Calculated properties

crystal  case  functional  result
3C-SiC  vacancy-H pair (Vac_C–Hᵢ), 3C polytype, charge 0, spin 1/2, about C2v symmetry, nucleus: C with 4 Si at 1.87 to 1.89 Å, 1.87 Å from the atom with the most spin, mean of 4 alike  HSE06  isotropic ¹³C hyperfine coupling constant 7.79 MHz; anisotropic ¹³C HFC A_aniso (A∥ = A_iso + 2A_aniso) 2.07 MHz; site spin magnetisation (Voronoi-cell integration) 0.018 electrons; s-projected spin magnetization within the atom's PAW sphere 0.001 electrons; net p-electron spin within the atom's projector augmented-wave sphere 0.007 electrons
diamond (C)  substitutional Cu atom (CuC), charge -2, spin 1/2, about Cs symmetry, nucleus: C with 4 C at 1.53 to 1.55 Å, 3.96 Å from the atom with the most spin, mean of 2 alike  DD-PBE0 on HSE06 geometries  isotropic ¹³C hyperfine coupling constant 24.4 MHz; anisotropic ¹³C HFC A_aniso (A∥ = A_iso + 2A_aniso) 2.81 MHz; site spin magnetisation (Voronoi-cell integration) 0.022 electrons